Simulation summary

Formula; Space group; Method; Result
tetragonal MoZnSr₂O₆; I4/m; r2SCAN; "calculated derivative of the energy gap with respect to ln V 2.03 eV; bandgap shift per unit pressure -13.6 meV per GPa"
V3MoO6; R3; r2SCAN+U; "calculated derivative of the energy gap with respect to ln V 3.06 eV; bandgap shift per unit pressure -14.2 meV per GPa; calculated change in the minimum direct gap per unit volumetric strain 3.04 eV; magnetic moment enhancement for a volume increase of 1% 0.39 %"
trigonal In₂MgC₂; P-3m1; r2SCAN; "calculated derivative of the energy gap with respect to ln V -4.18 eV; bandgap shift per unit pressure 46.2 meV per GPa; calculated change in the minimum direct gap per unit volumetric strain -4.18 eV"